DFT results

monoclinic Hf3ZrIr4Ni4 [Cm, monoclinic] / HSE06 hybrid DFT / theoretical energy band gap: 0.00 eV
rhombohedral Fr4ZnP2 [R-3m, rhombohedral], neutral zinc monovacancy (V_Zn), 28-atom cell / r2SCAN meta-GGA / net μ_spin per cell: 2 Bohr magnetons
tetragonal Cd2ZnSeTe2 [I-4m2, tetragonal] / optB88-vdW / single-crystal elastic constant C13: 35.26 GPa / single-crystal elastic constant C33: 55.25 GPa / single-crystal elastic constant C44: 19.86 GPa / Hill-averaged Poisson ratio: 0.340 / polycrystalline P-wave velocity: 3.377 km/s / transverse acoustic velocity v_T in polycrystalline form: 1.663 km/s
(110) tetragonal CdZnS2 surface [I-42d, tetragonal], 7.9 Å film / MACE-MPA-0 (machine-learned potential) / surface formation energy: 0.37 J m⁻²
rhombohedral CuGePSe [R3m, rhombohedral], selenium-site bismuth (Bi_Se), 1 in 13 / DFT (PBEsol) / energy of substitution: 1.80 eV
orthorhombic Au2In [Cmc2_1, orthorhombic] / r²SCAN+SOC / average DOS within approximately ±0.4 eV of the Fermi level: 0.295 states/eV per atom
tetragonal RhCo4Ga5 [P4/mmm, tetragonal] / HSE06 hybrid DFT (remark: doubtful: it includes the strain energy of another functional's geometry) / formation energy: -0.31 eV/atom
Ta2O5 [Cmmm], In substituting for Ta, 1 in 12 / revTPSS (remark: doubtful: it includes the strain energy of another functional's geometry) / energy of substitution: 8.10 eV